When a 2D sheet of BiAsSe2Te is calculated with revPBE+D3(BJ) (remark: doubtful), the electron affinity is 4.54 eV.

When ReNa2Cl6 in Fm-3m is calculated with WC, the largest spin moment on one atom is 2.127 μB.